{"compound": "Sc2Zr2Co2In5", "space_group": "P2/m", "method": "r2SCAN", "volume [Å³/atom]": 20.3}
{"compound": "Sb3Te2S", "space_group": "P-3m1", "method": "rev-vdW-DF2", "formation energy [eV/atom]": -0.15}
{"compound": "strontium hypophosphite", "space_group": "C2/c", "system": "(100) surface plane", "method": "r2SCAN", "ionization energy [eV]": 6.43}
{"compound": "monoclinic indium germanate", "method": "GW (G₀W₀@r²SCAN)", "computed band gap [eV]": 4.49, "lab value": "band gap 4.43 eV"}
{"compound": "OsSbTe", "space_group": "P2_1/c", "method": "HSE06", "computed least direct gap [eV]": 1.78}
{"compound": "lithium molybdenum sulfide (Li2Mo3S4)", "space_group": "P1", "method": "r²SCAN+rVV10", "density [g/cm³]": 4.88, "energy above competing phases [meV/atom]": -19, "cohesive energy [eV/atom]": 4.81}
{"compound": "brannerite-type manganese metavanadate", "method": "r²SCAN+U+rVV10", "formation energy [eV/atom]": -2.32, "lab value": "formation enthalpy -477.9 kcal/mol (298 K, calorimetry)"}
{"compound": "rock-salt TiC", "space_group": "Fm-3m", "method": "derived from VASP (r²SCAN) and from the RPA on formation and cohesion (on r²SCAN's orbitals)", "disagreement between the RPA's formation energy and the functional's [eV per atom]": 0.07}
{"compound": "perovskite MnVO3", "method": "spin-polarised G₀W₀@HSE06 (with r²SCAN+U's spin-orbit coupling added)", "splitting of the conduction edge between the spins by G0W0 from HSE06 with spin-orbit coupling [eV]": 0.00, "band gap by G0W0 from HSE06 with spin-orbit coupling [eV]": 1.66, "margin from the conduction edge up to the lowest empty d level by G0W0 from HSE06 with spin-orbit coupling [eV]": 0.00}
{"compound": "barium calcium nitride (BaCa2N2)", "space_group": "P-3m1", "method": "diffusion Monte Carlo on cohesion (with LDA's fixed nodes, against r²SCAN+rVV10)", "correction by diffusion Monte Carlo to the cohesive energy [eV per atom]": -0.30}
{"compound": "titanium tin oxide (TiSn9O20)", "space_group": "C2/m", "method": "r2SCAN", "formation energy [eV/atom]": -2.00}
{"compound": "thallium sulfide (Tl3S2)", "space_group": "Pm", "system": "(102) surface plane", "method": "r²SCAN+rVV10", "surface energy [J/m2]": 0.37}
{"compound": "Ta2Ni2Be15 intermetallic", "space_group": "R-3m", "method": "r2SCAN", "shear modulus [GPa]": 148, "Young's modulus [GPa]": 340}
{"compound": "Mo2MnB2", "space_group": "P4/mbm", "system": "(111) surface", "method": "r2SCAN", "surface energy [J/m2]": 3.38}
{"compound": "calcium nickel germanide (CaNiGe3)", "space_group": "I4mm", "method": "r2SCAN", "density [g/cm³]": 5.82, "energy above competing phases [meV/atom]": 15, "cohesive energy [eV/atom]": 4.11, "states at Fermi level [per eV per atom]": 0.31}
{"compound": "TaZn3 intermetallic", "space_group": "Pm-3m", "system": "(221) surface plane", "method": "r2SCAN", "work function [eV]": 4.33}